First-principles data

Within r²SCAN+rVV10, the (110) face of Al2TeS2 (I4_1md) is found to have an ionization energy of 5.62 eV.

The (10-11) face of CrH3F6 (R-3) was studied in r²SCAN+U+rVV10, where its ionization energy equals 7.78 eV.

The (12-31) face of Nd14O20Se (P-3) was studied in r²SCAN+U (remark: 4f levels left out), where its ionization energy equals 5.18 eV.

Within DFT-r2SCAN, the (001) face of Sc2Ba3O6 (I4/mmm) is found to have an ionization energy of 4.02 eV.

The (110) face of SnGa2ZnN4 (Cmc2_1) was studied in DFT-r2SCAN, where its ionization energy equals 5.70 eV.

Within DFT-r2SCAN, the (001) face of AlCoBeO4 (P4_122) (ISPIN = 1) is found to have an ionization energy of 5.53 eV.

The (100) face of Cd2MgSe2S (Cmc2_1) was studied in r²SCAN+rVV10, where its ionization energy equals 6.53 eV.

Within DFT-r2SCAN, the (11-2) face of ZrTh2O6 (C2/c) is found to have an ionization energy of 6.20 eV.

The (100) surface of BaGaAlSe4 (I222) was studied in DFT-r2SCAN, where its ionization energy equals 6.11 eV.

The (100) face of WZnYO5 (Pbam) was studied in DFT-r2SCAN, where its ionization energy equals 4.59 eV.

Within r²SCAN+rVV10, the (100) surface of BiHgO2Cl (P21/m) is found to have an ionization energy of 6.83 eV.

The (110) face of SnCu6O8 (Fm-3m) was studied in r²SCAN+U+rVV10, where its ionization energy equals 5.97 eV.

The (100) face of Ca2LiIBr2ClF (P2_1/m) was studied in r²SCAN+rVV10, where its ionization energy equals 6.73 eV.

The (110) face of thorium orthosilicate (P2_1/c) was studied in DFT-r2SCAN, where its ionization energy equals 7.22 eV.

Within r²SCAN+rVV10, the (130) surface of BaCuInS3 (Cmcm) is found to have an ionization energy of 4.24 eV.

The (001) face of AlCsGeO4 (P2_1) was studied in DFT-r2SCAN, where its ionization energy equals 5.69 eV.

The (20-1) face of TaBr3Cl (C2/m) was studied in DFT-r2SCAN, where its ionization energy equals 6.32 eV.

Within r²SCAN+rVV10, the (100) face of ordered OsAsTe0.5Se0.5 (P2_1) is found to have an ionization energy of 5.08 eV.

The (011) face of TiHfZnO5 (Pmma) was studied in DFT-r2SCAN, where its ionization energy equals 7.13 eV.

The (0001) surface of Tl2HfO3 (P-3) was studied in r²SCAN+rVV10, where its ionization energy equals 4.59 eV.

The (101) face of Sr2BaGeO5 (I4/mcm) was studied in DFT-r2SCAN, where its ionization energy equals 4.57 eV.

The (100) face of Cu2(HCO3)(NO3)3 (P2_1) was studied in r²SCAN+U+rVV10, where its ionization energy equals 7.81 eV.

The (001) surface of Ca7PbCu8O16 (P4/mmm) was studied in DFT-r2SCAN, where its ionization energy equals 2.38 eV.

Within r²SCAN+rVV10, the (100) face of CdPtO4H2 (C2/m) is found to have an ionization energy of 4.86 eV.

Within DFT-r2SCAN, the (010) face of Ta2HfThN6 (Pmc2_1) is found to have an ionization energy of 5.22 eV.

Within r²SCAN+rVV10, the (010) face of zinc titanium nitride (Pmc2_1) is found to have an ionization energy of 5.59 eV.

The (010) surface of PtIn14Ge6S28 (P-1) was studied in DFT-r2SCAN, where its ionization energy equals 5.32 eV.

The (001) face of zinc silicate phase IV was studied in DFT-r2SCAN, where its ionization energy equals 7.50 eV.

Within r²SCAN+D4, the (0001) face of rhombohedral bismuth(III) telluride is found to have an ionization energy of 5.65 eV. Measurements on Bi2Te3 (R-3m) find an ionisation energy of 5.3 eV (photoemission threshold).

The (011) face of Ga3KO5 (P2_12_12_1) was studied in DFT-r2SCAN, where its ionization energy equals 6.03 eV.

The (010) surface of LaY2W2N7 (Cmc21) was studied in DFT-r2SCAN, where its ionization energy equals 5.30 eV.

The (010) surface of AcI3 (Cmcm) was studied in r²SCAN+rVV10, where its ionization energy equals 6.38 eV.